Computed values

When AlN (aluminum nitride) (+2.25% shear strain between [0001] and [1-100]) is calculated with MEAM (force field), the strain energy is 1.134 meV atom⁻¹ and the shear stress component is 1.544 GPa.
When cubic Cr4 Hf1 Nb1 in F-43m, cubic (+3% biaxial strain in the (110) plane) is calculated with MACE-MPA-0 (machine-learned potential), the strain energy is 24.10 meV atom⁻¹ and the average in-plane stress (tensile positive) is 8.629 GPa.
When tetragonal Al1 Mg2 Na1 S4 in I-42m, tetragonal (+2.4% biaxial strain in the (100) plane) is calculated with r2SCAN+D3(BJ), the strain energy is 5.052 meV atom⁻¹ and the average in-plane stress (tensile positive) is 1.478 GPa.
When Janus SnSSe (+3% uniaxial strain along [11-20]) is calculated with rev-vdW-DF2, the strain energy is 6.119 meV atom⁻¹ and the uniaxial normal stress (compression negative) is 2.568 GPa.
We ran DFT-LDA on tetragonal ordered In0.5Al0.5Sb0.25As0.75 in P-4m2, tetragonal (-1.5% uniaxial strain along [001]) and found that its strain energy is 0.981 meV atom⁻¹ and its uniaxial normal stress (compression negative) is -0.784 GPa.
We ran r²SCAN on orthorhombic Li2O (lithia) in Pnma, orthorhombic (-0.5% uniaxial strain along [010]) and found that its strain energy is 0.098 meV atom⁻¹ and its uniaxial normal stress (compression negative) is -0.833 GPa.
When B19 MoRh in Pmma (+2.4% uniaxial strain along [010]) is calculated with r²SCAN (remark: doubtful), the strain energy is 11.20 meV atom⁻¹.
We ran PET-OMAD-S (machine-learned potential) on monoclinic Ba2 La1 O6 Ta1 in C2/m, monoclinic (-3% biaxial strain in the (001) plane) and found that its strain energy is 12.44 meV atom⁻¹ and its average in-plane stress (tensile positive) is -4.461 GPa.
When rhombohedral ordered Mg0.5Cd0.5O in R-3m, rhombohedral (+1% biaxial strain in the (0001) plane) is calculated with rev-vdW-DF2, the strain energy is 1.725 meV atom⁻¹ and the average in-plane stress (tensile positive) is 2.587 GPa.
We ran GGA-PBEsol on orthorhombic O4 Sb1 Sc1 in Cmmm, orthorhombic (-3% biaxial strain in the (010) plane) and found that its strain energy is 41.18 meV atom⁻¹ and its average in-plane stress (tensile positive) is -19.49 GPa.
When tetragonal Ag1 Ga1 Hg2 S4 in I-42m, tetragonal (+2% biaxial strain in the (001) plane) is calculated with r2SCAN+SOC, the strain energy is 2.801 meV atom⁻¹ and the average in-plane stress (tensile positive) is 0.943 GPa.
When triclinic ordered Mg0.5Cd0.5GeP1.5As0.5 in P1, triclinic (+4.5% uniaxial strain along [010]) is calculated with GGA-PBEsol, the strain energy is 9.290 meV atom⁻¹ and the uniaxial normal stress (compression negative) is 3.047 GPa.
When 3R-WS2 in R3m (-1.6% uniaxial strain along [1-100]) is calculated with optB88-vdW, the strain energy is 3.415 meV atom⁻¹ and the uniaxial normal stress (compression negative) is -3.771 GPa.
We ran SG4 on tetragonal As1 B2 N1 in P-4m2, tetragonal (+1.5% biaxial strain in the (001) plane, other dimensions held) and found that its strain energy is 6.308 meV atom⁻¹ and its average in-plane stress (tensile positive) is 7.074 GPa.
When brookite TiO2 in Pbca (+1.6% uniaxial strain along [001]) is calculated with PET-OMat-S+D3(BJ) (machine-learned potential), the strain energy is 1.668 meV atom⁻¹ and the uniaxial normal stress (compression negative) is 3.162 GPa.
We ran DFT-LDA on hexagonal Br2 Ga1 I1 in P63/mmc, hexagonal (-1.5% biaxial strain in the (11-20) plane) (remark: doubtful: it relaxed to a cell whose proportions differ from the given one's by over 8%) and found that its strain energy is 1.222 meV atom⁻¹ and its average in-plane stress (tensile positive) is -0.303 GPa.
We ran GGA-PBEsol on tetragonal Co1 In2 Sc3 in P4/mmm, tetragonal (+2.4% biaxial strain in the (110) plane, other dimensions held) (remark: doubtful) and found that its strain energy is 13.41 meV atom⁻¹.
When SnGeSi in P3m1 (+1% biaxial strain in the (0001) plane) is calculated with HSE, the strain energy is 2.419 meV atom⁻¹ and the average in-plane stress (tensile positive) is 1.468 GPa.
We ran GGA-PBEsol on Pb2SSe in C2/m (-3% biaxial strain in the (001) plane, other dimensions held) and found that its strain energy is 23.61 meV atom⁻¹ and its average in-plane stress (tensile positive) is -5.014 GPa.
We ran DFT-LDA on tetragonal ordered Ga0.5Al0.5N in P4/nmm, tetragonal (+1.5% shear strain between [110] and [001]) and found that its strain energy is 1.614 meV atom⁻¹ and its shear stress component is 3.933 GPa.
We ran MS0 on tetragonal MgSeO4 (magnesium selenate) in I-4, tetragonal (-0.75% biaxial strain in the (001) plane) and found that its strain energy is 0.257 meV atom⁻¹ and its average in-plane stress (tensile positive) is -0.116 GPa.
When rhombohedral ordered Mg0.4Cd0.4Zn0.2Te in R3m, rhombohedral (+1.12% shear strain between [0001] and [1-100]) is calculated with PET-OMat-S (machine-learned potential), the strain energy is 0.110 meV atom⁻¹ and the shear stress component is 0.109 GPa.
When rhombohedral Al4 As3 Ga1 N2 in R3m, rhombohedral (+1.5% biaxial strain in the (0001) plane) is calculated with PET-MAD-S 1.6 (machine-learned potential), the strain energy is 4.268 meV atom⁻¹ and the average in-plane stress (tensile positive) is 2.557 GPa.
When In4Ga2As3Sb3 in P3m1 (-1% uniaxial strain along [1-100]) is calculated with r²SCAN, the strain energy is 0.657 meV atom⁻¹ and the uniaxial normal stress (compression negative) is -0.701 GPa.
We ran r2SCAN+SOC on rhombohedral ordered In0.2Ga0.6Al0.2Sb in R3m, rhombohedral (-1% biaxial strain in the (0001) plane) and found that its strain energy is 2.183 meV atom⁻¹ and its average in-plane stress (tensile positive) is -1.177 GPa.
When orthorhombic Al3 P1 Sb2 in Imm2, orthorhombic (+3% biaxial strain in the (001) plane) is calculated with r²SCAN, the strain energy is 14.03 meV atom⁻¹ and the average in-plane stress (tensile positive) is 2.773 GPa.
When zinc-blende Si0.5Ge0.5 (+1% biaxial strain in the (110) plane) is calculated with GFN1-xTB (tight binding), the strain energy is 2.058 meV atom⁻¹ and the average in-plane stress (tensile positive) is 1.454 GPa.
When monoclinic Ag3 Bi1 O6 Tl2 in C2/m, monoclinic (+0.8% biaxial strain in the (100) plane) is calculated with GGA-PBEsol, the strain energy is 0.674 meV atom⁻¹ and the average in-plane stress (tensile positive) is 0.811 GPa.
When trigonal Mg2SiO4 (magnesium orthosilicate) in P-3m1, trigonal (+3.6% uniaxial strain along [11-20]) is calculated with GGA-PBEsol, the strain energy is 5.095 meV atom⁻¹ and the uniaxial normal stress (compression negative) is 4.165 GPa.
We ran r²SCAN on monoclinic Lu2Ti2O7 (lutetium titanate) in C2/m, monoclinic (-1.5% uniaxial strain along [001]) and found that its strain energy is 1.267 meV atom⁻¹ and its uniaxial normal stress (compression negative) is -1.890 GPa.
We ran MACE-MPA-0 (machine-learned potential) on Pd in Fm-3m (+1.6% uniaxial strain along [111], other dimensions held) and found that its strain energy is 2.809 meV atom⁻¹ and its uniaxial normal stress (compression negative) is 3.535 GPa.
We ran PET-MAD-S 1.6+D3(BJ) (machine-learned potential) on tetragonal Al2 Ga1 P3 in I-4m2, tetragonal (-2% biaxial strain in the (001) plane) and found that its strain energy is 6.710 meV atom⁻¹ and its average in-plane stress (tensile positive) is -2.743 GPa.